Computed values

rev-vdW-DF2 run on bilayer of GaSe-type GaInS2 (S-In-Ga-S from the bottom) on GaSe in AbbA CaaC stacking, stacking sequence read from the bottom up, capital letters denote anions, lattice-matched by strain (remark: not checked against measurements; sensitive to the choice of valence shells) finished: ΔE_stack w.r.t. AbbA BccB = -1.72 meV per unit cell, vertical distance between the nearest atomic planes of adjacent layers = 3.093 Å
r2SCAN run on Zn₂SnO₄ (P₄₁₂₂) with 6.25% of the Zn sites occupied by Ti (1.5×10²¹ cm⁻³), neutral charge state, periodic dopant images, 6 O nearest neighbours, cell held at the pristine r2SCAN lattice, site symmetry 2 (remark: not checked against measurements) finished: avg. NN bond length at the Ti atom = 2.063 Å, shortest bond length around Ti = 2.022 Å, maximum nearest-neighbour distance of Ti = 2.142 Å, Ti displacement from the substitutional site = 0.03 Å, total magnetic moment per dopant = 0.98 Bohr magnetons, average nearest-neighbor distance of the replaced atom in the undoped crystal = 2.123 Å
optB88-vdW//rev-vdW-DF2 run on SiHCl₃(ads) → SiHCl₂(ads) + Cl(ads) on Si-terminated IrSi(011), axes b < a < c, at an F precoverage of 5.1 nm⁻², surface cell area 1.57 nm² (remark: the same calculation in rev-vdW-DF2 missed its lab check on clean surfaces' barriers; the saddle has no imaginary mode on a rigid slab; the saddle is mainly another motion than the bond's breaking) finished: activation energy from the adsorbed reactant = 1.05 eV, reverse activation barrier from the separately adsorbed products = 1.58 eV, apparent activation energy relative to the gas-phase reactant = 0.45 eV
r2SCAN+rVV10 run on bare Ru(0001) slab, C atom (bonded to 3 H and C; one of 12 alike) of intact adsorbed Hf(OtBu)4, surface concentration Γ = 0.63 nm⁻² finished: d_min(C–H) = 1.09 Å, distance from C to its farthest bonded H neighbor = 1.10 Å, bond length d(C-C) = 1.52 Å, z − z(top heavy atom of the adsorbate-free surface) = 3.2 Å
ωB97M(2) with measured sublimation enthalpies run on reaction W((CH3)3CN)2(N(CH3)2)2(g) + 5 chd(g) → W(s) + 5 cyclo[CH2CH2CH2CH2CHCH](g) + 2 CH3C(CH2)CH3(g) + 4 HCN(g), chd: 1,3-cyclohexadiene (remark: the same calculation in ωB97M-V missed its lab check) finished: ΔH(298 K) of reaction = 1.49 eV
rev-vdW-DF2 run on bare molybdenum (110) substrate, band of the rock of CH2 bonded to C and three Mo (one mode per cell) at the reacting site before the step Et* → CH2=CH2* + H* (earlier: Et is adsorbed alone), cell area 1.1 nm² (remark: not checked against measurements) finished: infrared intensity per cell for polarization perpendicular to the surface = 0.0 km/mol
PBEsol ΔSCF on r2SCAN geometries run on zinc-blende ZnS (F4̄3m), Va_S-Va_S associate, charge +2, atom: Zn with 3 S at 2.23 to 2.26 Å, 2.9 Å from the defect (remark: such values missed their lab check, which had only other elements) finished: Zn 2p BE shift vs. pristine crystal = 1.32 eV
RPBE//rev-vdW-DF2 run on MoF₅ on Si-terminated tetragonal MoSi₂(112) with 6.5 preadsorbed Cl atoms per nm², surface cell area 1.24 nm² (remark: the same calculation in rev-vdW-DF2 missed its lab check on clean surfaces; the surface itself rearranges; the layer rearranges into a higher form than its reference, and a lower one may exist; may include a further rebuilding of the surface) finished: adsorbate binding energy (negative = attractive) = -0.06 eV
r2SCAN run on interstitial O near the monoclinic HfO₂(001)/amorphous SiO₂ interface, 0.1 Å into the monoclinic HfO2 from interface 1, bonded to 1 O at charge +2, bonded to 2 Si at charge -2, Fermi level at the VBM of monoclinic HfO2, against O2 molecules (remark: one site in one model; includes a wider rearrangement of the stack; the defect moves or rebonds away from this site; not converged with the cell's size; its depth differs with its charge; not checked against measurements) finished: defect formation energy E_f for q = +2 = -1.27 eV
HSE06 run on 4H-silicon carbide (P6₃mc), Hg_Si defect, 4H polytype, charge +1, spin 3/2, on the hexagonal site of Si, about C3v symmetry, nucleus: C with 4 Si at 1.88 to 1.89 Å, 2.88 Å from the atom with the most spin, mean of 6 alike finished: smallest-magnitude principal value of the ¹³C hyperfine tensor = 2.15 MHz, intermediate-magnitude principal value of the ¹³C hyperfine tensor = 2.26 MHz, ¹³C hyperfine principal value Azz (largest in magnitude) = 6.91 MHz, core spin-polarisation contribution to the ¹³C Fermi contact term = -1.63 MHz
r2SCAN run on amorphous In-Ga-Zn oxide (In:Ga:Zn = 5:1:6), In atom (with a share of the trapped electrons; neighbours O at 2.13, 2.13 and 2.22 Å; nearest metal Ga at 2.95 Å; 1.57 Å from the defect) at an O vacancy (charge 0; the missing O was bonded to 2 In and 1 Ga; nearest metals In at 1.6 Å, Ga at 1.7 Å, In at 2.4 Å, Zn at 3.3 Å and In at 3.6 Å) (remark: such values missed their lab check, which had only other elements; a learned potential made the glass; it may ionize in a larger cell) finished: nuclear quadrupole interaction constant C_Q(¹¹⁵In) = 241 MHz, η (EFG) = 0.60
PBEsol on rescaled r2SCAN geometries run on molybdenum phosphide (P6̄m2), Cᵢ defect, additional low-lying site, C located 0.95 Å from the nearest unrelaxed P position and adjacent to 1 P and 3 Mo, host P relaxed away from the lattice sites (remark: not checked against measurements) finished: E − E_ref (no ZPE, ref. = most stable site in r2SCAN, with C adjacent to 3 Mo + 6 P) = 0.33 eV
LDA run on beryllium-doped ZnO, hexagonal BN-like polymorph with planarity enforced, 25% cation-site doping, in-plane lattice fixed to that of wurtzite (0001) at +2% biaxial strain, one Zn₃₆Be₁₂O₄₈ special quasirandom structure (remark: not checked against measurements) finished: relative energy (wurtzite film = 0) = 198.0 meV per formula unit
r2SCAN+rVV10 run on Ir_5 on clean monoclinic ZrO₂(1̄11), putative global minimum, unreacted with the surface (remark: this method missed its lab check) finished: excess energy per atom relative to the bulk metal = 2.49 eV, average energy per atom needed to remove all atoms of the cluster from the surface to vacuum as free atoms = 5.09 eV
r2SCAN run on amorphous In-Ga-Zn-O (In:Ga:Zn = 1:3:6), O atom (neighbours Ga at 1.83 Å (which has 4 O), Ga at 2.00 Å (4 O), In at 2.22 Å (6 O); 5.35 Å from the defect) at an O vacancy holding one H (charge 0; as H on metal; the missing O was bonded to 1 Ga and 3 Zn; nearest metals Zn at 1.5 Å, Ga at 2.0 Å, Zn at 2.5 Å, Ga at 3.1 Å and Zn at 3.1 Å) (remark: not checked against measurements; a learned potential made the glass; this form is never the stable one in HSE06) finished: A_iso(¹⁷O) = -38.7 MHz, ¹⁷O hyperfine coupling Axx (smallest-magnitude principal value) = -28.1 MHz, ¹⁷O hyperfine tensor eigenvalue of second-largest magnitude = -28.3 MHz, ¹⁷O hyperfine principal value (largest in magnitude) = -59.5 MHz
HSE06 run on ordered AlSb₀.₅As₀.₅ (P4̄m2), O_As defect, ordered alloy, chemical potentials referenced to the elemental phases (remark: not checked against measurements) finished: formation energy ΔEf with the Fermi level at the center of the bandgap = -0.97 eV, stable charge state q at midgap EF = 1 e, ΔEf(q = +1) with the Fermi energy at the VBM = -1.64 eV, ΔEf(q = -1) with the Fermi energy at the VBM = -0.14 eV
HISS run on O-vacancy defect near the interface of an amorphous HfO₂ film on amorphous In₂O₃, mixed Hf/In coordination (3 Hf, 1 In), 1.0 Å inside a-HfO₂ from interface 1 (remark: one site in one model; one charge is only metastable; not converged with the cell's size; a lower structure may be missing; the same calculation in HSE06 missed its lab check) finished: trap energy ET − EV for the +2/+1 transition, with respect to the a-In₂O₃ valence band = 3.68 eV, trap energy ET − EV for the +2/0 transition, with respect to the a-In₂O₃ valence band = 3.60 eV
LC-ωPBE-D3(BJ)/SMD//B3LYP-D4 run on the aqueous cleavage of the Si-P bond of SiH2(OH)-PH2 (a cluster model of phosphorus-doped silicon) by HF2⁻ with NH4⁺, 3 further explicit waters, etchant at 1 mol/L, its parts already together, associative path (remark: this method missed its lab check; the change with temperature is unreliable) finished: log10(k_Eyring/s⁻¹) per bond at 80 °C with 1 mol/L pre-associated etchant = 3.2
r2SCAN ΔSCF run on amorphous In-Ga-Zn-O (In:Ga:Zn = 10:1:1), Zn atom (neighbours O at 2.02, 2.05, 2.07, 2.11 and 2.42 Å; H at 1.85 Å; nearest metal Ga at 2.82 Å; 1.85 Å from the defect) at interstitial H (charge -1; as H on metal; nearest metals Zn at 1.9 Å, Ga at 2.0 Å, In at 2.1 Å, In at 3.1 Å and In at 3.1 Å) (remark: not checked against measurements; a learned potential made the glass; usually not the lowest form at this charge; without the cell's charged background, about 0.2 eV higher per unit of positive charge) finished: Zn 2p BE shift vs. mean Zn BE of the defect-free film = 0.34 eV
PBE0-D3(BJ) on r2SCAN+rVV10 geometries run on a-BN (sp²), reaction B-N + H2S → B-SH + H-N of one molecule with one B-N bond, minimum over the sampled bonds of this type (remark: the same calculation in r2SCAN+rVV10 missed its lab check on reaction energies; the glass is a bond-switching model) finished: overall reaction energy from the free gas molecule and guest-free glass to the product (negative if downhill) = -2.15 eV
r2SCAN run on amorphous Ga-Zn-O with Ga:Zn = 2:1, O atom (bonded to 3 Ga; 2.97 Å from the defect) at an O vacancy holding two H (charge 0; as two H on metals; the missing O was bonded to 2 Ga and 2 Zn; nearest metals Zn at 1.7 Å, Ga at 2.0 Å, Ga at 2.2 Å, Zn at 2.4 Å and Zn at 3.5 Å) (remark: not checked against measurements; a learned potential made the glass; with the core hole its sign may differ) finished: initial-state O 1s binding energy relative to the average for oxygen in the defect-free film = 0.41 eV, change in the atom's initial-state O 1s binding energy on introducing the defect = -0.09 eV
HSE06 ΔSCF on r2SCAN geometries run on amorphous In-Zn-O with In:Zn = 2:1, O atom (neighbours Zn at 1.99 Å (which has 4 O), In at 2.09 Å (4 O), In at 2.18 Å (5 O), In at 2.30 Å (5 O); 2.65 Å from the defect) at an O vacancy holding one H (charge +1; as H on metal; the missing O was bonded to 4 In; nearest metals In at 1.9 Å, In at 2.4 Å, In at 2.4 Å, In at 2.8 Å and Zn at 3.5 Å) (remark: not checked against measurements; a learned potential made the glass; without the cell's charged background, about 0.2 eV higher per unit of positive charge) finished: O 1s BE shift vs. mean O BE of the defect-free film = 0.20 eV
r2SCAN run on ordered Hf₀.₅Zr₀.₅O₂ (Pc), Sc_Hf-C_O associate, orthorhombic (polar), (001) planes occupied alternately by Hf and Zr, defect charge +1, O site with CN = 3, C1 local symmetry (remark: the structure may be metastable in r2SCAN; the ground state's spin is unsure) finished: shortest C–O bond length at the defect (96-site supercell, single k-point) = 1.427 Å, total magnetic moment (spin contribution) = 0 Bohr magnetons
ωB97M-V/C-PCM//B3LYP-D4 run on Si nitride Si-N bond cleavage by H₂F₃⁻ (Si(NHSiH₃)₂(NH₂)-NHSiH₃ cluster, aqueous phase), microsolvated by 3 extra waters, 1 mol/L etchant, associative route (remark: this method missed its lab check) finished: ΔG(separated reactants → Si-N cleavage TS3) at 25 °C = 14.1 kJ/mol, relative free energy of the product complex (PC) at 25 °C, with the sum of the isolated reactants set to zero = -56.9 kJ/mol